Computed values

hexagonal gallium nitride, (Mg_Ga + V_N) complex, charge +1, spin 1/2, about Cs symmetry, nucleus: Ga with 4 N at 1.93 to 2.00 Å, 5.29 Å from the atom with the most spin, mean of 2 alike | PBEsol on HSE06 geometries (remark: this charge is never the stable one; rough, as it's sensitive to the k-mesh; the isotropic part lacks core polarization) | Fermi contact term for ⁶⁹Ga 23.5 MHz | dipolar hyperfine coupling T(⁶⁹Ga) (A∥ = A_iso + 2T) 1.68 MHz